First-principles data

compound & symmetry & case & functional & remark & result \\
\hline
Ag2Ga2TeS3 & C2 & - & an optimally tuned hybrid (PBE-based, with a spin-orbit correction) & - & theoretical excess of the least direct gap over the band gap, by the optimally tuned hybrid 0.00 eV \\
SnMgCu$_{2}$Te$_{4}$ & No. 121 & - & DD-RSH-CAM with spin-orbit coupling & - & theoretical band gap 0.94 eV \\
PbCa$_{6}$O$_{8}$ & No. 225 & neutral missing oxygen atom & r²SCAN & - & energy of a vacancy of the most electronegative element 3.70 eV; change of the net moment by a vacancy 0.00 μB \\
MgLiKTe$_{2}$ & No. 119 & - & r²SCAN & - & formation energy -1.22 eV/atom \\
Han purple (CuBaSi$_{2}$O$_{6}$) & No. 142 & - & r²SCAN & - & largest atomic moment 0.67 μB; magnetisation 0.00 T; lead of parallel spins over the best other order -6 meV per magnetic atom \\
NbZr$_{5}$C$_{6}$ & No. 12 & - & r²SCAN & - & density 6.76 g/cm³; energy above competing phases -7 meV/atom; cohesive energy 7.67 eV/atom; states at Fermi level 0.18 per eV per atom \\
Cu2HgSnS4 & I-42m & - & r²SCAN+rVV10 & - & formation energy -0.39 eV/atom \\
Sn$_{2}$Cd$_{2}$Sb$_{3}$As & No. 5 & aluminum in an interstitial position & a hydrogen-like model (on r²SCAN+rVV10's band mass) & a hydrogen-like estimate & defect's donor level, below the conduction-band bottom 0.00 eV; defect's deepest level, from the nearer band edge 0.00 eV \\
ZnY$_{3}$C$_{3}$ & No. 51 & - & r²SCAN+rVV10 & - & net magnetic moment 0.00 μB/atom \\
Zr$_{3}$CBi & No. 63 & (010) slab & r²SCAN & - & surface energy 1.15 J/m2 \\
SnIn$_{6}$Pd$_{2}$Ce & No. 139 & - & r²SCAN+rVV10 & the magnetic order is undecided & largest atomic moment 0.93 μB; magnetisation 0.00 T; size of the spin polarisation at Fermi level 0.00 %; lead of parallel spins over the best other order -3 meV per magnetic atom \\
GaZnSbTe & No. 160 & - & HSE06 & - & theoretical least direct gap 1.31 eV; theoretical band gap with spin-orbit coupling 1.06 eV \\